Computed values

* TaCl5 adsorbed on Si(111), with one Cl on each top Si atom, coverage 0.87 per nm², intact: r²SCAN+rVV10 (remark: not checked against measurements) adsorption energy, defined as E(adsorbate/surface) − E(surface) − E(free adsorbate) -0.36 eV